Experiment gives Ag (Fm-3m) a mean surface energy of 1.1 J/m². the fcc Ag (111) surface (4.7-Å-thick slab) was studied in WC (remark: doubtful: it includes the strain energy of another functional's geometry), where its surface energy σ equals 0.99 J m-2.

The (11-20) surface plane of gallium aluminum phosphide (GaAl4P5) in R3m (5.8-Å-thick slab) was studied in PBEsol+D3 (remark: doubtful: it includes the strain energy of another functional's geometry), where its surface energy σ equals 1.23 J m-2.

An isolated sheet of lead tin oxide (Pb5SnO6) in Pm (number of layers: 2) was studied in rVV10 (remark: doubtful), where its electron affinity χ equals 2.40 eV.

Within DFT-PBEsol, the intermetallic CrFeCoZn (110) surface in F-43m (4.1-Å-thick slab) is found to have a mean nearest-neighbour (NN) spacing of 2.352 Å, a separation of the film's two opposite outermost atomic planes of 2.409 Å and a separation of the closest pair of atoms of 2.276 Å.

The (010) surface plane of tungsten palladium silicide (WPdSi) in Pnma (7.3-Å-thick slab) was studied in DFT-PBE, where its mean density of states in a window of roughly ±0.2 eV centred on E_F equals 0.486 states/eV per atom.

Neutral H at an interstitial site (H_i) in Si-XII (32-site supercell) was studied in DFT-r2SCAN (remark: doubtful), where its total magnetization of the cell equals 0.120 Bohr magnetons and its maximum site-projected spin moment equals 0.006 Bohr magnetons.

Fe at the vanadium position (Fe_V) in molybdenum vanadium sulfide (MoVS4) in P-6m2 (1 in every 4 substituted) was studied in DFT (LDA) (remark: doubtful), where its total magnetization of the cell equals 0.000 Bohr magnetons.

Within DFT-r2SCAN, the (001) surface of NiSbS in P213 (5.9 Å film) is found to have a WF of 4.68 eV.

Al3Ga5Te2Se2S4 in P1 was studied in DFT-PBEsol, where its electron effective mass m* equals 0.64 mₑ.

Within DFT-PBE, neutral Li at an interstitial site (Li_i) in rutile GeO2 in P4_2/mnm (in the oxygen-rich limit, using a cell of 24 atoms) (remark: doubtful: it includes the strain energy of another functional's geometry) is found to have a formation enthalpy of 0.65 eV.

Li substituting for Mg (4-fold site) in Mg2AlN2I in I-4m2 (1 in 10) was studied in DFT-PBEsol (remark: doubtful: the moment doesn't fit the electron count, so bands are partly filled on this k-mesh), where its total magnetization of the cell equals 0.582 Bohr magnetons and its maximum site-projected spin moment equals 0.066 Bohr magnetons.

olivine-type LiMnAsO4 was studied in DFT-r2SCAN (remark: not the ground state), where its net magnetic moment μ equals 0.71 Bohr magnetons per atom.

Within r2SCAN+D4, the Ga3NAs2 (100) surface in Imm2 (7.5-Å-thick slab) is found to have an electron affinity χ of 3.82 eV.

B3As2Sb in P3m1 was studied in DFT (LDA), where its theoretical largest energy gap near the Fermi level equals 0.626 eV and its theoretical highest occupied to lowest unoccupied eigenvalue gap equals 0.626 eV.

Within rev-vdW-DF2, a neutral H interstitial in BN in P-6m2 (36-atom cell) is found to have a maximum atomic displacement in the host lattice of 0.390 Å.

the intermetallic MnFe2Co2 (001) surface in Immm (18.4-Å-thick slab) was studied in DFT-PBEsol (remark: doubtful), where its theoretical band gap equals 0.00 eV.